How well do first-principles methods describe K2SnTe5 (I4/mcm)?

Density: calculated: r2SCAN+rVV10 5.03 g/cm³; HSEsol 5.12 g/cm³; r²SCAN 4.84 g/cm³ | measured: 5.02 g/cm³ (tetragonal, X-ray density); 5.08 g/cm³ (tetragonal, direct density measurement)